Relaxed structures from a DFT study of Al on Si's site at the 90° Shockley partial in Si (Fd-3m)

They can include metastable forms and reference structures, such as a clean host or a free molecule. Learned potentials proposed many of the starting structures, and made any amorphous part.

The defect in the dipole's cell (AlSi575, charge +1), relaxed in r2SCAN:
576
Lattice="18.8433 -18.9121 -0.0004 21.0148 18.9121 -0.0003 0 0 15.3992" pbc="T T T"
Si 23.08 -12.99 0.047
Si 18.669 -12.2 0.042
Si 25.254 -12.158 0.038
Si 11.929 -9.845 0.035
Si 18.636 -9.838 -0.002
Si 14.167 -9.045 0.001
Si 9.706 -5.784 0.049
Si 30.719 5.8 0.049
Si 26.256 9.065 0.002
Si 21.788 9.85 0.001
Si 28.496 9.864 0.035
Si 15.167 12.168 0.036
Si 21.754 12.212 0.045
Si 17.342 13.003 0.047
Si 21.004 -16.15 0.107
Si 16.554 -15.346 0.095
Si 16.453 -12.985 0.051
Si 7.475 -6.651 0.054
Si 9.695 -3.369 0.07
Si 31.793 -2.904 0.108
Si 5.067 -2.747 0.114
Si 35.356 2.763 0.109
Si 8.646 2.896 0.132
Si 30.727 3.384 0.068
Si 4.34 3.567 0.106
Si 32.948 6.669 0.053
Si 23.97 12.999 0.053
Si 17.237 15.357 0.104
Si 23.867 15.361 0.098
Si 19.417 16.164 0.106
Si 37.939 -0.39 0.196
Si 2.478 0.403 0.199
Si 4.734 -0.392 0.266
Si 35.68 0.405 0.259
Si 31.37 -0.625 0.481
Si 9.088 0.618 0.537
Si 29.142 -0.613 1.355
Si 11.359 0.627 1.424
Si 15.746 -0.396 1.689
Si 22.422 -0.385 1.747
Si 18.009 0.395 1.75
Si 24.689 0.394 1.703
Si 26.371 -5.915 1.84
Si 26.438 -3.574 1.801
Si 13.149 -3.472 1.823
Si 19.899 -3.54 1.822
Si 28.655 -2.881 1.76
Si 15.449 -2.741 1.817
Si 22.133 -2.736 1.812
Si 18.29 2.745 1.813
Si 24.998 2.744 1.831
Si 11.776 2.909 1.783
Si 20.527 3.548 1.825
Si 27.298 3.49 1.842
Si 13.991 3.594 1.8
Si 14.053 5.932 1.842
Si 15.292 -9.835 1.93
Si 21.944 -9.841 1.918
Si 28.518 -9.798 1.864
Si 17.523 -9.054 1.917
Si 24.142 -9.035 1.906
Si 30.735 -6.79 1.859
Si 17.556 -6.69 1.873
Si 24.165 -6.689 1.864
Si 13.085 -5.851 1.879
Si 19.787 -5.901 1.864
Si 20.635 5.909 1.868
Si 27.342 5.871 1.876
Si 16.259 6.703 1.864
Si 22.868 6.698 1.878
Si 9.685 6.798 1.861
Si 16.281 9.047 1.907
Si 22.901 9.064 1.921
Si 11.904 9.807 1.864
Si 25.132 9.849 1.932
Si 18.478 9.854 1.919
Si 17.69 -16.139 2.029
Si 19.89 -15.349 2.023
Si 13.09 -13.011 1.984
Si 19.782 -12.991 1.974
Si 15.316 -12.206 1.969
Si 21.982 -12.198 1.966
Si 10.816 -9.018 1.96
Si 10.827 -6.615 1.962
Si 32.916 -5.981 1.966
Si 6.319 -5.884 1.986
Si 32.853 -3.651 2.037
Si 6.244 -3.512 2.025
Si 34.982 -2.753 2.037
Si 8.466 -2.647 2.032
Si 31.953 2.667 2.032
Si 5.436 2.768 2.042
Si 34.175 3.527 2.019
Si 7.567 3.66 2.044
Si 7.505 5.992 1.97
Si 29.6 6.639 1.961
Si 29.612 9.041 1.959
Si 18.439 12.21 1.966
Si 25.107 12.222 1.972
Si 20.639 13.004 1.975
Si 20.529 15.362 2.024
Si 22.73 16.154 2.031
Si 1.405 -0.398 2.118
Si 39.011 0.412 2.116
Si 34.608 -0.406 2.207
Si 5.803 0.421 2.215
Si 8.083 -0.311 2.396
Si 32.318 0.322 2.376
Si 12.375 -0.305 3.418
Al 28.099 0.351 3.367
Si 25.742 -0.432 3.617
Si 14.669 0.405 3.589
Si 29.636 -3.738 3.724
Si 16.554 -3.536 3.747
Si 23.189 -3.547 3.742
Si 25.399 -2.754 3.717
Si 18.814 -2.749 3.744
Si 12.025 -2.646 3.74
Si 19.089 -0.399 3.68
Si 21.347 0.408 3.681
Si 14.999 2.748 3.717
Si 21.619 2.76 3.746
Si 17.222 3.538 3.74
Si 10.773 3.757 3.734
Si 18.632 -9.843 3.848
Si 25.224 -9.822 3.837
Si 20.846 -9.054 3.838
Si 27.422 -9.046 3.79
Si 14.2 -6.659 3.808
Si 20.875 -6.696 3.794
Si 27.423 -6.725 3.77
Si 29.642 -6.043 3.769
Si 16.453 -5.898 3.794
Si 23.086 -5.899 3.784
Si 28.453 2.734 3.776
Si 23.881 3.545 3.75
Si 17.326 5.895 3.784
Si 23.978 5.911 3.798
Si 10.778 6.061 3.774
Si 12.998 6.737 3.771
Si 19.541 6.698 3.796
Si 26.231 6.679 3.81
Si 13.001 9.057 3.792
Si 19.572 9.058 3.839
Si 15.198 9.835 3.836
Si 21.788 9.85 3.85
Si 16.551 -15.347 3.946
Si 16.451 -12.987 3.901
Si 23.08 -12.99 3.897
Si 18.666 -12.203 3.893
Si 25.255 -12.157 3.888
Si 11.938 -9.829 3.885
Si 14.174 -9.036 3.851
Si 7.476 -6.652 3.905
Si 9.706 -5.785 3.899
Si 9.695 -3.37 3.92
Si 30.75 3.442 3.92
Si 30.741 5.836 3.899
Si 32.963 6.692 3.904
Si 26.258 9.061 3.852
Si 28.497 9.862 3.885
Si 15.166 12.169 3.887
Si 21.754 12.213 3.894
Si 17.34 13.004 3.896
Si 23.97 13 3.902
Si 23.868 15.361 3.948
Si 21.004 -16.15 3.957
Si 31.765 -2.88 3.969
Si 5.067 -2.747 3.963
Si 37.938 -0.39 4.046
Si 2.478 0.404 4.049
Si 35.353 2.764 3.959
Si 8.647 2.896 3.982
Si 4.34 3.568 3.956
Si 17.234 15.358 3.953
Si 19.415 16.164 3.956
Si 4.735 -0.391 4.116
Si 35.679 0.408 4.109
Si 31.3 -0.607 4.362
Si 9.089 0.618 4.387
Si 29.048 -0.652 5.344
Si 11.36 0.627 5.273
Si 15.746 -0.396 5.537
Si 24.669 0.401 5.536
Si 28.646 -2.92 5.647
Si 22.411 -0.383 5.61
Si 18.009 0.395 5.598
Si 11.776 2.908 5.633
Si 13.991 3.594 5.649
Si 28.518 -9.797 5.714
Si 30.733 -6.787 5.706
Si 17.556 -6.69 5.725
Si 24.159 -6.697 5.715
Si 13.085 -5.85 5.729
Si 19.788 -5.901 5.715
Si 26.363 -5.927 5.692
Si 26.425 -3.59 5.651
Si 13.149 -3.472 5.673
Si 19.899 -3.541 5.675
Si 15.45 -2.74 5.666
Si 22.133 -2.735 5.663
Si 18.29 2.744 5.661
Si 24.991 2.75 5.667
Si 20.526 3.548 5.672
Si 27.285 3.517 5.675
Si 14.054 5.932 5.692
Si 20.635 5.909 5.716
Si 27.338 5.887 5.745
Si 16.259 6.702 5.713
Si 22.868 6.699 5.726
Si 9.685 6.798 5.71
Si 11.903 9.809 5.712
Si 13.092 -13.008 5.834
Si 19.781 -12.993 5.824
Si 15.318 -12.205 5.821
Si 21.98 -12.2 5.816
Si 15.293 -9.834 5.781
Si 21.942 -9.845 5.768
Si 17.523 -9.053 5.768
Si 10.816 -9.016 5.812
Si 24.138 -9.041 5.758
Si 10.828 -6.614 5.813
Si 32.912 -5.975 5.814
Si 6.32 -5.884 5.835
Si 7.506 5.992 5.82
Si 29.6 6.643 5.813
Si 16.281 9.047 5.756
Si 29.612 9.044 5.813
Si 22.901 9.064 5.77
Si 25.132 9.85 5.781
Si 18.478 9.854 5.768
Si 18.44 12.21 5.815
Si 25.108 12.222 5.821
Si 20.639 13.004 5.824
Si 17.69 -16.14 5.878
Si 19.889 -15.35 5.873
Si 32.846 -3.642 5.884
Si 6.244 -3.512 5.875
Si 34.979 -2.752 5.886
Si 8.466 -2.647 5.881
Si 31.957 2.678 5.876
Si 5.437 2.769 5.891
Si 34.18 3.531 5.873
Si 7.567 3.66 5.894
Si 20.53 15.361 5.873
Si 22.73 16.154 5.88
Si 1.405 -0.397 5.967
Si 39.011 0.412 5.965
Si 34.604 -0.406 6.05
Si 5.804 0.421 6.064
Si 8.084 -0.311 6.246
Si 32.312 0.332 6.222
Si 12.375 -0.305 7.268
Si 28.042 0.322 7.278
Si 25.747 -0.391 7.444
Si 14.67 0.405 7.438
Si 19.079 -0.399 7.533
Si 21.331 0.41 7.535
Si 27.421 -9.051 7.642
Si 20.882 -6.688 7.645
Si 27.422 -6.732 7.622
Si 29.645 -6.069 7.629
Si 16.449 -5.901 7.644
Si 23.095 -5.886 7.634
Si 29.649 -3.769 7.592
Si 16.55 -3.539 7.598
Si 23.201 -3.528 7.593
Si 18.811 -2.751 7.595
Si 25.422 -2.737 7.567
Si 12.025 -2.645 7.59
Si 15 2.747 7.566
Si 28.4 2.665 7.59
Si 21.616 2.761 7.595
Si 17.222 3.537 7.589
Si 23.879 3.547 7.594
Si 10.773 3.757 7.583
Si 17.327 5.894 7.633
Si 23.976 5.913 7.648
Si 10.778 6.061 7.624
Si 12.999 6.738 7.62
Si 19.541 6.697 7.644
Si 13 9.058 7.64
Si 23.079 -12.991 7.747
Si 18.669 -12.201 7.743
Si 25.254 -12.16 7.739
Si 11.929 -9.844 7.735
Si 18.636 -9.839 7.699
Si 25.223 -9.825 7.688
Si 14.167 -9.045 7.701
Si 20.85 -9.048 7.688
Si 14.196 -6.665 7.659
Si 9.706 -5.783 7.75
Si 30.719 5.804 7.749
Si 26.225 6.694 7.667
Si 19.573 9.058 7.688
Si 26.255 9.071 7.708
Si 15.198 9.836 7.683
Si 21.788 9.85 7.699
Si 28.496 9.865 7.737
Si 15.166 12.171 7.733
Si 21.755 12.212 7.743
Si 17.34 13.004 7.744
Si 21.004 -16.15 7.806
Si 16.554 -15.346 7.796
Si 16.454 -12.985 7.751
Si 7.476 -6.65 7.756
Si 9.695 -3.369 7.77
Si 31.767 -2.882 7.823
Si 5.067 -2.747 7.812
Si 35.356 2.763 7.809
Si 8.647 2.896 7.831
Si 30.728 3.389 7.77
Si 4.34 3.567 7.806
Si 32.949 6.67 7.754
Si 23.97 13 7.751
Si 17.236 15.357 7.8
Si 23.869 15.361 7.797
Si 19.415 16.163 7.804
Si 37.937 -0.392 7.893
Si 2.479 0.404 7.898
Si 4.736 -0.391 7.965
Si 35.676 0.406 7.954
Si 31.323 -0.601 8.218
Si 9.089 0.618 8.236
Si 29.058 -0.612 9.128
Si 11.36 0.627 9.123
Si 15.743 -0.396 9.389
Si 24.674 0.408 9.391
Si 26.368 -5.922 9.541
Si 26.431 -3.583 9.502
Si 13.148 -3.473 9.523
Si 19.899 -3.539 9.524
Si 28.646 -2.897 9.481
Si 15.447 -2.741 9.516
Si 22.134 -2.734 9.513
Si 22.413 -0.383 9.451
Si 18.004 0.395 9.451
Si 18.289 2.745 9.512
Si 24.978 2.754 9.519
Si 11.776 2.909 9.483
Si 20.525 3.549 9.522
Si 27.277 3.488 9.523
Si 13.991 3.593 9.499
Si 14.054 5.931 9.54
Si 15.292 -9.835 9.631
Si 21.944 -9.842 9.618
Si 28.519 -9.8 9.564
Si 17.523 -9.053 9.618
Si 24.14 -9.037 9.607
Si 30.741 -6.799 9.563
Si 17.557 -6.69 9.574
Si 24.162 -6.691 9.565
Si 13.083 -5.852 9.579
Si 19.789 -5.9 9.565
Si 20.634 5.91 9.567
Si 27.34 5.87 9.582
Si 16.26 6.701 9.561
Si 22.866 6.699 9.576
Si 9.685 6.797 9.56
Si 16.282 9.045 9.603
Si 22.9 9.065 9.621
Si 11.906 9.8 9.566
Si 18.479 9.853 9.617
Si 25.129 9.855 9.635
Si 17.692 -16.139 9.728
Si 19.891 -15.348 9.723
Si 13.089 -13.012 9.684
Si 19.783 -12.991 9.674
Si 15.316 -12.206 9.67
Si 21.982 -12.198 9.666
Si 10.814 -9.021 9.661
Si 10.826 -6.617 9.662
Si 32.917 -5.98 9.663
Si 6.319 -5.883 9.686
Si 32.855 -3.647 9.732
Si 6.244 -3.511 9.725
Si 34.985 -2.756 9.736
Si 8.466 -2.647 9.732
Si 31.959 2.662 9.729
Si 5.436 2.768 9.742
Si 34.179 3.527 9.721
Si 7.567 3.659 9.744
Si 7.506 5.991 9.67
Si 29.598 6.635 9.662
Si 29.61 9.039 9.662
Si 18.441 12.208 9.663
Si 25.106 12.225 9.673
Si 20.64 13.002 9.673
Si 20.532 15.36 9.721
Si 22.731 16.153 9.728
Si 1.407 -0.398 9.815
Si 39.013 0.412 9.811
Si 34.618 -0.409 9.905
Si 5.803 0.421 9.914
Si 8.084 -0.311 10.096
Si 32.337 0.322 10.078
Si 12.373 -0.305 11.118
Si 28.043 0.321 11.106
Si 25.752 -0.391 11.292
Si 14.667 0.405 11.289
Si 29.651 -3.748 11.432
Si 16.55 -3.538 11.447
Si 23.203 -3.525 11.442
Si 18.811 -2.75 11.444
Si 25.425 -2.736 11.419
Si 12.024 -2.646 11.44
Si 19.084 -0.398 11.381
Si 21.34 0.409 11.383
Si 14.999 2.748 11.417
Si 28.399 2.661 11.442
Si 21.614 2.762 11.446
Si 17.221 3.537 11.44
Si 23.875 3.548 11.45
Si 10.773 3.756 11.434
Si 18.636 -9.838 11.548
Si 25.224 -9.823 11.537
Si 20.851 -9.047 11.537
Si 27.422 -9.048 11.49
Si 14.196 -6.665 11.508
Si 20.883 -6.686 11.495
Si 27.425 -6.728 11.471
Si 29.645 -6.053 11.47
Si 16.45 -5.901 11.494
Si 23.097 -5.884 11.484
Si 17.325 5.895 11.484
Si 23.975 5.912 11.498
Si 10.778 6.06 11.474
Si 13 6.732 11.471
Si 19.54 6.697 11.496
Si 26.228 6.681 11.511
Si 13.004 9.05 11.491
Si 19.572 9.058 11.539
Si 15.201 9.83 11.532
Si 16.555 -15.345 11.645
Si 16.453 -12.985 11.6
Si 23.08 -12.991 11.597
Si 18.669 -12.2 11.592
Si 25.255 -12.158 11.588
Si 11.928 -9.846 11.585
Si 14.167 -9.046 11.551
Si 7.475 -6.652 11.605
Si 9.705 -5.785 11.599
Si 9.694 -3.37 11.62
Si 30.73 3.384 11.618
Si 30.718 5.8 11.599
Si 32.948 6.668 11.603
Si 26.256 9.062 11.553
Si 21.787 9.849 11.55
Si 28.495 9.862 11.585
Si 15.172 12.163 11.58
Si 21.754 12.212 11.594
Si 17.344 13.001 11.594
Si 23.968 13.002 11.603
Si 17.243 15.354 11.649
Si 23.867 15.362 11.648
Si 21.004 -16.15 11.656
Si 31.779 -2.887 11.67
Si 5.066 -2.747 11.663
Si 37.946 -0.391 11.742
Si 2.478 0.403 11.748
Si 35.358 2.762 11.658
Si 8.646 2.895 11.681
Si 4.34 3.568 11.655
Si 19.42 16.163 11.653
Si 4.735 -0.391 11.815
Si 35.692 0.407 11.802
Si 31.335 -0.608 12.065
Si 9.088 0.618 12.087
Si 29.062 -0.614 12.947
Si 11.359 0.627 12.974
Si 15.744 -0.396 13.238
Si 24.684 0.407 13.246
Si 28.652 -2.896 13.331
Si 22.42 -0.382 13.302
Si 18.006 0.395 13.298
Si 11.776 2.908 13.333
Si 28.519 -9.798 13.413
Si 30.741 -6.796 13.403
Si 17.557 -6.689 13.424
Si 24.164 -6.69 13.414
Si 13.083 -5.853 13.428
Si 19.789 -5.899 13.414
Si 26.37 -5.921 13.391
Si 26.436 -3.581 13.352
Si 13.147 -3.473 13.372
Si 19.9 -3.538 13.372
Si 15.447 -2.741 13.365
Si 22.135 -2.733 13.362
Si 18.289 2.745 13.363
Si 24.981 2.754 13.371
Si 20.526 3.547 13.376
Si 27.279 3.488 13.378
Si 13.992 3.593 13.351
Si 14.054 5.93 13.393
Si 20.634 5.909 13.418
Si 27.34 5.869 13.431
Si 16.259 6.702 13.413
Si 22.868 6.697 13.428
Si 9.686 6.798 13.41
Si 11.906 9.802 13.41
Si 13.09 -13.012 13.534
Si 19.783 -12.991 13.523
Si 15.317 -12.206 13.519
Si 21.982 -12.198 13.515
Si 15.292 -9.835 13.48
Si 21.945 -9.841 13.467
Si 17.523 -9.053 13.467
Si 10.814 -9.021 13.51
Si 24.141 -9.036 13.456
Si 10.826 -6.618 13.511
Si 32.922 -5.99 13.508
Si 6.318 -5.884 13.535
Si 7.506 5.992 13.52
Si 29.598 6.634 13.512
Si 16.281 9.047 13.456
Si 29.61 9.038 13.51
Si 22.901 9.063 13.472
Si 18.478 9.853 13.469
Si 25.13 9.851 13.481
Si 18.44 12.209 13.515
Si 25.106 12.223 13.521
Si 20.64 13.003 13.525
Si 17.691 -16.139 13.578
Si 19.891 -15.348 13.573
Si 32.866 -3.662 13.575
Si 6.243 -3.512 13.574
Si 34.991 -2.758 13.582
Si 8.465 -2.647 13.581
Si 31.961 2.662 13.579
Si 5.436 2.768 13.591
Si 34.181 3.528 13.57
Si 7.567 3.66 13.593
Si 20.53 15.361 13.573
Si 22.73 16.154 13.581
Si 1.405 -0.397 13.667
Si 34.629 -0.41 13.746
Si 39.012 0.412 13.664
Si 5.803 0.421 13.764
Si 8.083 -0.311 13.946
Si 32.357 0.324 13.915
Si 28.07 0.31 14.937
Si 12.374 -0.305 14.968
Si 25.77 -0.392 15.146
Si 14.669 0.405 15.139
Si 19.083 -0.399 15.23
Si 21.338 0.408 15.229
Si 27.422 -9.048 15.34
Si 20.883 -6.686 15.344
Si 27.426 -6.727 15.32
Si 29.65 -6.059 15.314
Si 16.449 -5.901 15.343
Si 23.098 -5.884 15.334
Si 29.659 -3.757 15.278
Si 16.55 -3.539 15.296
Si 23.204 -3.524 15.29
Si 18.81 -2.751 15.293
Si 25.426 -2.735 15.267
Si 12.025 -2.645 15.29
Si 14.999 2.747 15.267
Si 28.402 2.654 15.294
Si 21.618 2.76 15.299
Si 17.221 3.538 15.291
Si 23.883 3.54 15.308
Si 10.773 3.757 15.283
Si 17.325 5.895 15.335
Si 10.778 6.061 15.324
Si 12.999 6.737 15.321
Si 19.54 6.697 15.346
Si 13.001 9.057 15.341
Si 25.224 -9.823 15.387
Si 20.851 -9.047 15.387
Si 14.195 -6.665 15.358
Si 23.978 5.909 15.35
Si 26.228 6.685 15.358
Si 19.572 9.058 15.389
Si 15.199 9.834 15.385
